Computed values

Compound & Case & Functional & Remark & Mean phonon-defect scattering rate from the mass change alone (2 THz) [ns⁻¹] & Mean phonon-defect scattering rate from the mass change alone (3 THz) [ns⁻¹] & Mean phonon-defect scattering rate from the mass change alone (4 THz) [ns⁻¹] & Mean phonon-defect scattering rate from the mass change alone (6 THz) [ns⁻¹] & Mean phonon-defect scattering rate from the mass change alone (8 THz) [ns⁻¹] & Mean phonon-defect scattering rate from the mass change alone (12 THz) [ns⁻¹] \\
\hline
3C-SiC & $\mathrm{Au_{C}}$ defect, defects of charge +3 at 1 × 10²⁰ cm⁻³, no scattering by free electrons or holes & PBEsol (partly with r2SCAN force constants) + T-matrix and Boltzmann transport & the same calculation in r2SCAN missed its lab check on dopants that give free carriers; from a small supercell, whose images affect the defect strongly & 5.9 & 100 & 820 & 110 & 65 & 95 \\